DFT results

compound & space group & theory & E$_{form}$ [eV per atom] \\
\hline
YV6Sn6 & P6/mmm & DFT (PBE) & -0.23 \\
trigonal ordered In$_{0.5}$Ga$_{0.5}$N & No. 156 & DFT (PBEsol) & -0.22 \\